Simulation summary

| Crystal | Space group | System | Theory | Remark | Result | expt. |
|---|---|---|---|---|---|---|
| SrPb4Se5 | Immm, orthorhombic | - | HSE06 hybrid DFT | - | unit-cell parameter a 4.380 Å; length of lattice vector b 6.184 Å; unit-cell edge length c 21.92 Å; mass density 7.335 g cm⁻³; mean NN distance 3.089 Å; average distance from Se to its 6 nearest neighbors 3.096 Å | - |
| MoSSe | R3m, rhombohedral | isolated sheet, 4L | r2SCAN+D3(BJ) | doubtful | electron affinity χ 3.82 eV | - |
| Pt3SeTe5 | P31m, trigonal | neutral antisite Te on the Pt sublattice, 27 atoms per supercell, pure elements as reference | WC | doubtful: it includes the strain energy of another functional's geometry | ΔE_f 1.37 eV | - |
| In3Ga5P5As3 | Pmm2, orthorhombic | neutral P-site vacancy (site 1 of 5), simulation box of 32 atoms | DFT-LDA | doubtful | net spin magnetic moment per cell 0.273 Bohr magnetons; maximum atom-resolved spin moment 0.043 Bohr magnetons | - |
| Pt2GeSn(1 0 0) | Pmmn, orthorhombic | thickness t = 4.0 Å | DFT-LDA | doubtful: it includes the strain energy of another functional's geometry | γ_surf 1.08 J/m^2 | - |
| W4Mo2C3(0 1 0) | Cm, monoclinic | thickness t = 4.5 Å | HSE06 hybrid DFT | doubtful: it includes the strain energy of another functional's geometry | γ_surf 3.41 J/m^2 | - |
| Sc4Bi2O | I4/mmm | (100) surface, 8.6 Å film | DFT-LDA | - | D(E) averaged from about 0.2 eV below to about 0.2 eV above E_F 1.132 states/eV per atom | - |
| aluminium nitride (AlN) | - | Na-on-Al substitution, 1 out of 24 | HSE06 hybrid DFT | - | calculated maximum bandgap in the neighbourhood of the Fermi energy 3.704 eV; calculated energy gap between occupied and unoccupied states 0.183 eV; net spin magnetic moment per cell 2 Bohr magnetons; maximum atom-resolved spin moment 0.474 Bohr magnetons | undoped AlN (P63mc): band gap 6.0 eV (direct) |